Computed values

Compound	Symmetry	Case	Method	Remark	Einstein frequency along the stiffest axis (all other atoms fixed) [1/cm]	Single-atom vibrational frequency along the axis of intermediate stiffness with all other atoms frozen [1/cm]	ν̃_E (softest axis, all other atoms fixed) [1/cm]
ZB gallium monoarsenide	-	B-on-As substitution, charge -2, Td symmetry, atom: the defect's B, with 4 Ga as neighbours	DFT (r2SCAN)	-	567	567	567
β-gallium sesquioxide	C2/m	H interstitial neighboring a Li-on-Ga substitution, charge 0, at a 4-fold site of Ga, C1 symmetry, atom: the defect's H, with 1 O as neighbours	DFT (r2SCAN)	a nearby empty level may soften the modes too much	3556	816	689